Computed values

- KTh₂P₃O₁₂ in No. 15: HSE06 calculated band gap 7.01 eV
- K2SiS4 in C2/m: HSE06 calculated band gap 3.42 eV
- PaScCa₂N₄ in No. 10: HSE06 calculated band gap 2.06 eV
- BiGaRh2S6 in P21/m: HSE06 calculated band gap 1.62 eV
- C₈H₇NO₆ in No. 11: HSE06 calculated band gap 4.23 eV
- SnPd₂SrSi in No. 129: r2SCAN calculated band gap 0.00 eV
- tetragonal BiOCl: HSE06 calculated band gap 3.58 eV [experiment: band gap = 3.22 eV]
- Al₂La₃Sr in No. 26: r2SCAN calculated band gap 0.00 eV
- InSi₂₃ in No. 223: HSE06 calculated band gap 0.00 eV
- NaB₂F₈ in No. 12: HSE06 calculated band gap 2.81 eV
- Rb₂SnI₆O₁₈ in No. 148: HSE06 calculated band gap 4.58 eV
- YTeBr in No. 59: HSE06 calculated band gap 1.97 eV